First-principles data

DFT-r2SCAN predicts that Ho₂Ni₂Al (Immm) has a Re(ε) at 633 nm of -1.8 and an Im(ε) at 633 nm of 19.

DFT-r2SCAN gives Mg4Zn2Ga5 (P2/m) a Re(ε) at 633 nm of -35 and an Im(ε) at 633 nm of 21.

DFT-r2SCAN predicts that PuNiIr (Imma) has a Re(ε) at 633 nm of -8.7 and an Im(ε) at 633 nm of 27.

DFT-r2SCAN gives Hf₆P₂N (C2/m) a Re(ε) at 633 nm of 5.3 and an Im(ε) at 633 nm of 19.

DFT-r2SCAN predicts that MgTiIr₄Zn₂ (P4/mmm) has a Re(ε) at 633 nm of 8.0 and an Im(ε) at 633 nm of 19.

DFT-r2SCAN predicts that Sc₆GeAs₃S₂ (C2/m) has a Re(ε) at 633 nm of 7.5 and an Im(ε) at 633 nm of 10.

DFT-r2SCAN predicts that La₃Cu₂In₇ (R3̄m) has a Re(ε) at 633 nm of -4.2 and an Im(ε) at 633 nm of 28.

DFT-r2SCAN gives CaPd₂As₂ (I4/mmm) a Re(ε) at 633 nm of -0.66 and an Im(ε) at 633 nm of 14.

DFT-r2SCAN predicts that Rh3B2 (Fdd2) has a Re(ε) at 633 nm of -3.2 and an Im(ε) at 633 nm of 17.

DFT-r2SCAN predicts that Zr₄Ni₃Al₁₆ (P4/mmm) has a Re(ε) at 633 nm of 1.4 and an Im(ε) at 633 nm of 19.

r²SCAN+rVV10 gives PaHIBr (R3m) a Re(ε) at 633 nm of 3.3 and an Im(ε) at 633 nm of 1.2.

DFT-r2SCAN gives URuAl (P6̄2m) a Re(ε) at 633 nm of 4.9 and an Im(ε) at 633 nm of 27.

DFT-r2SCAN predicts that Y₅SbS₄ (Immm) has a Re(ε) at 633 nm of -3.1 and an Im(ε) at 633 nm of 2.5.

DFT-r2SCAN predicts that SrNiPdP2 (I-4m2) has a Re(ε) at 633 nm of 0.24 and an Im(ε) at 633 nm of 11.

DFT-r2SCAN gives TiPd8Ge2 (C2/m) a Re(ε) at 633 nm of -2.4 and an Im(ε) at 633 nm of 29.

DFT-r2SCAN gives Ca₃Ni₆RuB₂ (R3̄m) a Re(ε) at 633 nm of -7.2 and an Im(ε) at 633 nm of 16.

DFT-r2SCAN gives Ca₃Ag₆In₅ (Immm) a Re(ε) at 633 nm of -9.6 and an Im(ε) at 633 nm of 15.

DFT-r2SCAN predicts that Rh₂Ga₂Ge (P3̄m1) has a Re(ε) at 633 nm of 6.4 and an Im(ε) at 633 nm of 19.

DFT-r2SCAN predicts that Ti₃Co₂Pt (P4/mmm) has a Re(ε) at 633 nm of 9.7 and an Im(ε) at 633 nm of 17.

DFT-r2SCAN gives WPt9Ga2 (P4/mmm) a Re(ε) at 633 nm of 13 and an Im(ε) at 633 nm of 38.

DFT-r2SCAN predicts that Ba2TaOS3 (Immm) has a Re(ε) at 633 nm of 5.5 and an Im(ε) at 633 nm of 0.31.

DFT-r2SCAN gives Sr₂Pt₃AuIn₄ (P4̄m2) a Re(ε) at 633 nm of -12 and an Im(ε) at 633 nm of 15.

DFT-r2SCAN predicts that SrMg₆Ni₆ (Immm) has a Re(ε) at 633 nm of -8.0 and an Im(ε) at 633 nm of 14.

DFT-r2SCAN predicts that La₄Pd₂Cu₅ (P2/m) has a Re(ε) at 633 nm of -4.5 and an Im(ε) at 633 nm of 13.

DFT-r2SCAN predicts that IrCuGaAl (Cmme) has a Re(ε) at 633 nm of 13 and an Im(ε) at 633 nm of 28.

DFT-r2SCAN gives ThRu₃C (Pm3̄m) a Re(ε) at 633 nm of 10 and an Im(ε) at 633 nm of 17.

DFT-r2SCAN predicts that RuRh₃In₄ (P4/mmm) has a Re(ε) at 633 nm of 0.45 and an Im(ε) at 633 nm of 16.

DFT-r2SCAN gives BaSrPt₁₀ (Pmmm) a Re(ε) at 633 nm of -6.8 and an Im(ε) at 633 nm of 22.

DFT-r2SCAN predicts that Ba₂PdAu₃Sn₄ (P4̄m2) has a Re(ε) at 633 nm of -4.4 and an Im(ε) at 633 nm of 13.

DFT-r2SCAN gives Ca₅Mg₄Rh₄ (I4/m) a Re(ε) at 633 nm of -6.1 and an Im(ε) at 633 nm of 17.

DFT-r2SCAN predicts that FeIr₂ (I4/mmm) has a Re(ε) at 633 nm of -14 and an Im(ε) at 633 nm of 41.

DFT-r2SCAN predicts that CoRh₂Al₄ (P4/mmm) has a Re(ε) at 633 nm of -3.5 and an Im(ε) at 633 nm of 14.